DFT results

According to r2SCAN meta-GGA, ZrTi3N4 (#221) has a density of 5.89 g/cm³, an energy above competing phases of 74 meV/atom, a cohesive energy of 6.73 eV/atom and a states at Fermi level of 0.41 per eV per atom.